Computed values

* layered Li2MnO3, neutral vacant Li site (site 3 of 3), 36-atom cell, from the pure elements: BLYP (remark: doubtful: it includes the strain energy of another functional's geometry) E_f 4.2 eV
* ordered W0.5Mo0.5S1.5Te0.5 [P3m1], neutral Mo antisite on the W site, 24-atom cell, from the pure elements: r2SCAN+D3(BJ) E_f -0.3 eV
* Sr2Zr7O16 [R-3], neutral vacant O site (site 1 of 4), 25-atom cell, from the pure elements: DFT (PBE) (remark: doubtful: it includes the strain energy of another functional's geometry) E_f 6.6 eV
* Al2AsP [P3m1], neutral P-on-As antisite (site 2 of 3), 48-atom cell, from the pure elements: DFT-LDA (remark: doubtful) E_f -0.3 eV
* Mo3ReS8 [Pmm2], neutral Re antisite on the Mo site (site 1 of 3), 24-atom cell, from the pure elements: DFT (PBE) (remark: doubtful: it includes the strain energy of another functional's geometry) E_f 1.5 eV
* GeSi11 [Pmm2], neutral Si vacancy (site 5 of 7), 24-atom cell, Ge-rich: DFT (PBE) (remark: doubtful: it includes the strain energy of another functional's geometry) E_f 3.1 eV
* MoGeSi [I4mm], neutral vacant Mo site, 27-atom cell, from the pure elements: DFT-LDA (remark: doubtful: it includes the strain energy of another functional's geometry) E_f 3.2 eV
* HgBa2CuO4 [P4/mmm], neutral Ba vacancy, 32-atom cell, from the pure elements: r2SCAN meta-GGA E_f 7.3 eV
* Al2InGa3N3P3 [P31m], neutral Ga antisite on the Al site, 36-atom cell, from the pure elements: PET-OMat-S (machine-learned potential) E_f 1.3 eV
* NaSrIn3P4 [P-43m], neutral In interstitial, 36-atom cell, from the pure elements: PBEsol+D3 (remark: doubtful: it includes the strain energy of another functional's geometry) E_f 0.4 eV
* ordered TiTa0.5Nb0.5Ru2 [R-3m], neutral Ti antisite on the Nb site, 32-atom cell, from the pure elements: DFT (PBEsol) E_f -1.3 eV
* SnSSe [P3m1], neutral interstitial F atom, 24-atom cell, from the pure elements: PET-MAD-S 1.6 (machine-learned potential) (remark: doubtful: it includes the strain energy of another functional's geometry) E_f -1.4 eV